First-principles data

Rb2AuCuSe2 (C2/m) was studied in DFT (r2SCAN), where its shortest Rb nearest-neighbour distance equals 3.468 Å and its d_max from Rb to its first coordination shell equals 3.709 Å.